* Pd2 Y1 Zn2 (space group P2₁/m, no. 11): r2SCAN avg. Bader charge (Y) 1.77 e, avg. Bader charge (Pd) -0.96 e, avg. Bader charge (Zn) 0.08 e